1. Cs2S2O7 (space group P1), gap: HSE06, wavelength: 589, thickness: 500: GGA-PBEsol theoretical E_P at the smallest direct gap 0.00 eV
2. SrCa2MgSn2 (space group Pmm2): r2SCAN meta-GGA theoretical E_gap 0.29 eV
3. rhodium iron germanide (Rh2FeGe) (space group I4/mmm, tetragonal): r2SCAN meta-GGA maximum local magnetic moment 3.32 Bohr magnetons, μ_0M 0.89 T, modulus of the electron spin polarization P(E_F) 5 %, energy change from FM to the most stable non-FM ordering 96 meV per magnetic atom [measured: Rh2FeGe (L21 type, tetragonally distorted, I4/mmm): saturation moment per atom = 0.547 μB (77 K, in 3 kOe field, may be unsaturated)]
4. RaSr3 (space group Fm-3m): r2SCAN meta-GGA V/N 59.7 Å^3/atom
5. hexagonal Y2O2S: r²SCAN+rVV10 total magnetic moment per atom 0.00 μB per atom
6. Nb5W (space group Cmmm): GGA-PBEsol ω_log 14.4 meV, defect-free London length λ_L 35 nm, intrinsic coherence length ξ_0 50 nm, relative width of the superconducting gap distribution on the Fermi surface 34 %, electron–phonon coupling constant times mean square phonon energy 292 meV²
7. titanium niobium rhodium hydride (TiNbRhH2) (space group P4/nmm, tetragonal): r2SCAN meta-GGA (remark: the magnetic order is undecided) maximum local magnetic moment 0.18 Bohr magnetons, μ_0M 0.00 T, modulus of the electron spin polarization P(E_F) 0.0 %, energy change from FM to the most stable non-FM ordering 0.0 meV per magnetic atom
8. intermetallic Nb6AlSn (space group Pm-3, cubic): r2SCAN meta-GGA (remark: the magnetic order is undecided) total magnetic moment per atom 0.16 μB per atom
9. Li2ZnGe (space group F-43m): r²SCAN, of the electrons alone, at long wavelengths refractive index 4.650, birefringence 0.000
10. wurtzite AlN (space group P6_3mc, hexagonal): r²SCAN+rVV10 enthalpy of formation -1.68 eV/atom [measured: formation enthalpy = -318.4 kJ/mol, or -1.65 eV/atom (wurtzite, 300 K)]
11. Ag2TeBr6 (space group R-3, rhombohedral): r²SCAN+D4 V/N 29.6 Å^3/atom
12. K2Hg3Sn2F12 (space group C2/m): r2SCAN meta-GGA enthalpy of formation -2.42 eV/atom